Simulation summary

orthorhombic MoWGe$_{2}$Si$_{2}$ (Amm2) / DFT-HSE06 (remark: doubtful: it includes the strain energy of another functional's geometry) / WGeSi–MoGeSi mixing energy (Fmm2 endmembers as reference) -2.083 meV/atom
rhombohedral BaNiSe$_{2}$O$_{8}$ (R$\bar{3}$), V$_{\mathrm{O}}^{×}$ (4-fold site), 36-atom host supercell / DFT-HSE06 / theoretical largest E$_{g}$ near the Fermi energy 4.379 eV / theoretical gap between the highest occupied and lowest unoccupied levels 4.379 eV / total spin magnetic moment of the cell 6 Bohr magnetons / max. atomic spin moment m$_{s}$ 1.778 Bohr magnetons
rhombohedral LaPt$_{4}$Al$_{3}$ (R$\bar{3}$m), Sn$_{\mathrm{Al}}$ (8-fold site), 1 of 21 replaced / PET-OMat-S (machine-learned potential) / energy of substitution 2.32 eV
La3Pd2NiSn3 (P-62m) / DFT-PBEsol / E$_{form}$ -0.88 eV/atom